First-principles data

When an O vacancy near the interface of amorphous SiO2 on amorphous InGaZnO4 (model 2) (5.4 Å into the amorphous SiO2 from interface 1, total charge 0, reaction: Si-Si + HF → Si-F + H-Si) is calculated with r²SCAN + harmonic transition-state theory (remark: one path at one site in one model; only H's modes are counted; no tunnelling; not checked against measurements), the forward H/D kinetic isotope effect at 125 °C is 3.6, the forward H/D kinetic isotope effect at 400 °C is 2.3, the hydrogen/deuterium rate ratio of the back reaction at 125 °C is 2.7 and the hydrogen/deuterium rate ratio of the back reaction at 400 °C is 1.9.
When a Si dangling bond (backed by three Si) near the interface of Si2N2O on Si(001) (1.0 Å into the Si from interface 2, total charge +1, reaction: Si-H + H on an anion → bare Si + H2) is calculated with r²SCAN + harmonic transition-state theory (remark: one path at one site in one model; the H2 is bound to the site; only H's modes are counted; no tunnelling; the same calculation in HSE06 missed its lab check), the forward H/D kinetic isotope effect at 125 °C is 3.6, the forward H/D kinetic isotope effect at 400 °C is 2.3, the hydrogen/deuterium rate ratio of the back reaction at 125 °C is 1.8 and the hydrogen/deuterium rate ratio of the back reaction at 400 °C is 1.7.
When a threefold-coordinated C atom (Si_3≡C•) near the interface of SiO2 on polar 4H-SiC faces (0.8 Å into the 4H-SiC from interface 2, the C face, (000-1), of 4H-SiC against SiO2, total charge 0, reaction: C• + HF → C-F + H) is calculated with r²SCAN + harmonic transition-state theory (remark: one path at one site in one model; only H's modes are counted; no tunnelling; not checked against measurements), the forward H/D kinetic isotope effect at 125 °C is 7.2, the forward H/D kinetic isotope effect at 400 °C is 3.2, the hydrogen/deuterium rate ratio of the back reaction at 125 °C is 1.3 and the hydrogen/deuterium rate ratio of the back reaction at 400 °C is 1.4.
When a regular O atom near the interface of amorphous Al2O3 on ZnO(11-20) (3.1 Å into the amorphous Al2O3 from interface 1, total charge +1, reaction: O-H → H on another O, sought towards the channel's middle) is calculated with r²SCAN + harmonic transition-state theory (remark: one path at one site in one model; only H's modes are counted; no tunnelling; not checked against measurements), the forward H/D kinetic isotope effect at 125 °C is 3.1, the forward H/D kinetic isotope effect at 400 °C is 2.1, the hydrogen/deuterium rate ratio of the back reaction at 125 °C is 3.5 and the hydrogen/deuterium rate ratio of the back reaction at 400 °C is 2.3.
When a Ge dangling bond with two Ge and one Si back-bond near the SiO2/Si0.25Ge0.75(001) interface, the Si0.25Ge0.75 relaxed (0.5 Å into the Si0.25Ge0.75 from interface 2, total charge +1, reaction: Ge-H + H on an anion → bare Ge + H2) is calculated with r²SCAN + harmonic transition-state theory (remark: one path at one site in one model; only H's modes are counted; no tunnelling; the same calculation in HSE06 missed its lab check), the forward H/D kinetic isotope effect at 125 °C is 3.0, the forward H/D kinetic isotope effect at 400 °C is 2.1, the hydrogen/deuterium rate ratio of the back reaction at 125 °C is 1.8 and the hydrogen/deuterium rate ratio of the back reaction at 400 °C is 1.9.
We ran r²SCAN + harmonic transition-state theory on missing O atom near the interface of amorphous HfO2 with amorphous InGa3Zn2O8 (0.9 Å into the amorphous HfO2 from interface 2, total charge +2, reaction: H in the O vacancy + H on a nearby anion → the vacancy + H2) (remark: one path at one site in one model; only H's modes are counted; no tunnelling; not checked against measurements) and found that its forward H/D kinetic isotope effect at 125 °C is 3.1, its forward H/D kinetic isotope effect at 400 °C is 2.1, its hydrogen/deuterium rate ratio of the back reaction at 125 °C is 2.1 and its hydrogen/deuterium rate ratio of the back reaction at 400 °C is 2.0.
When a regular Si-O bond near the interface of amorphous HfO2 on amorphous SiO2 (1.3 Å into the amorphous SiO2 from interface 1, total charge 0, reaction: Si-O + H2 → Si-H + H-O) is calculated with r²SCAN + harmonic transition-state theory (remark: one path at one site in one model; only H's modes are counted; no tunnelling; not checked against measurements), the forward H/D kinetic isotope effect at 125 °C is 1.0 and the forward H/D kinetic isotope effect at 400 °C is 1.4.
We ran r²SCAN + harmonic transition-state theory on a Si dangling bond (backed by two Si and one Ge, a model of the Pb1 centre) near the interface of SiO2 on strained Si0.75Ge0.25(001), lattice-matched in-plane to Si (1.0 Å into the Si0.75Ge0.25 from interface 1, total charge 0, reaction: Si• + HF → Si-F + H) (remark: one path at one site in one model; a route with other bond changes is lower; an end point may not be fully relaxed; more than one step, with one saddle converged; the path dips below its start; only H's modes are counted; no tunnelling; not checked against measurements) and found that its forward H/D kinetic isotope effect at 125 °C is 7.2 and its forward H/D kinetic isotope effect at 400 °C is 3.1.
We ran r²SCAN + harmonic transition-state theory on an O vacancy near the interface of HfO2/SiO2 on Si0.75Ge0.25(001) strained to Si (2.6 Å into the amorphous SiO2 from interface 1, the upper (001) face of Si0.75Ge0.25 against SiO2, total charge 0, reaction: among the atoms of Si-Si + H2, a step that breaks H-H and forms Hf-O, Si-H and Si-H) (remark: one path at one site in one model; a more direct path may be much lower; the reactants have a lower arrangement; only H's modes are counted; no tunnelling; not checked against measurements) and found that its forward H/D kinetic isotope effect at 125 °C is 1.8 and its forward H/D kinetic isotope effect at 400 °C is 1.8.
When a near-interfacial In DB backed by one O and two P in the Al2O3/InP(001) heterostructure (In-terminated substrate) (0.4 Å into the InP from interface 2, the lower cation-terminated (001) face of InP against Al2O3, total charge 0, reaction: In-H → bare In + H in a nearby bond) is calculated with r²SCAN + harmonic transition-state theory (remark: one path at one site in one model; the bonds that change differ from those named; only H's modes are counted; no tunnelling; not checked against measurements), the forward H/D kinetic isotope effect at 125 °C is 1.7 and the forward H/D kinetic isotope effect at 400 °C is 1.5.
When O-vacancy defect near the interface between Al2O3 and GaN(0001) (1.1 Å into the amorphous Al2O3 from interface 2, the N face, (000-1), of GaN against Al2O3, total charge +1, reaction: H in the O vacancy → the vacancy + H on a nearby anion) is calculated with r²SCAN + harmonic transition-state theory (remark: one path at one site in one model; only H's modes are counted; no tunnelling; not checked against measurements), the forward H/D kinetic isotope effect at 125 °C is 2.1, the forward H/D kinetic isotope effect at 400 °C is 1.7, the hydrogen/deuterium rate ratio of the back reaction at 125 °C is 4.6 and the hydrogen/deuterium rate ratio of the back reaction at 400 °C is 2.6.
When missing O atom near the interface of amorphous Al2O3 with amorphous InGa3Zn2O8 (1.9 Å into the amorphous Al2O3 from interface 2, total charge +2, reaction: H in the O vacancy + H on a nearby anion → the vacancy + H2) is calculated with r²SCAN + harmonic transition-state theory (remark: one path at one site in one model; only H's modes are counted; no tunnelling; not checked against measurements), the forward H/D kinetic isotope effect at 125 °C is 2.4, the forward H/D kinetic isotope effect at 400 °C is 1.9, the hydrogen/deuterium rate ratio of the back reaction at 125 °C is 1.3 and the hydrogen/deuterium rate ratio of the back reaction at 400 °C is 1.6.
When a Si dangling bond (backed by two O and one Si) near the interface of SiO2 on Si(001) (model 2) (0.9 Å into the amorphous SiO2 from interface 1, total charge 0, reaction: Si-H + H2O → Si-OH + H2) is calculated with r²SCAN + harmonic transition-state theory (remark: one path at one site in one model; only H's modes are counted; no tunnelling; not checked against measurements), the forward H/D kinetic isotope effect at 125 °C is 4.5 and the forward H/D kinetic isotope effect at 400 °C is 2.7.
We ran r²SCAN + harmonic transition-state theory on oxygen atom at a regular site near the amorphous HfO2/amorphous InGaZn4O7 interface (4.0 Å into the amorphous InGaZn4O7 from interface 1, total charge +1, reaction: O-H → H on another O, sought towards the channel's middle) (remark: one path at one site in one model; only H's modes are counted; no tunnelling; not checked against measurements) and found that its forward H/D kinetic isotope effect at 125 °C is 3.3, its forward H/D kinetic isotope effect at 400 °C is 2.2, its hydrogen/deuterium rate ratio of the back reaction at 125 °C is 3.5 and its hydrogen/deuterium rate ratio of the back reaction at 400 °C is 2.3.
We ran r²SCAN + harmonic transition-state theory on an O vacancy near the interface of La-doped HfO2/SiO2 on Si(001) (0.2 Å into the amorphous HfO2 from interface 2, the first interface of SiO2 with HfO2, total charge +1, reaction: H in the O vacancy → the vacancy + H on a nearby anion) (remark: one path at one site in one model; only H's modes are counted; no tunnelling; not checked against measurements) and found that its forward H/D kinetic isotope effect at 125 °C is 2.3 and its forward H/D kinetic isotope effect at 400 °C is 1.8.
We ran r²SCAN + harmonic transition-state theory on missing O atom near the interface of amorphous Al2O3 with amorphous In3GaZn2O8 (6.6 Å into the amorphous In3GaZn2O8 from interface 2, total charge +2, reaction: H in the O vacancy + H on a nearby anion → the vacancy + H2) (remark: one path at one site in one model; only H's modes are counted; no tunnelling; not checked against measurements) and found that its forward H/D kinetic isotope effect at 125 °C is 2.9 and its forward H/D kinetic isotope effect at 400 °C is 2.0.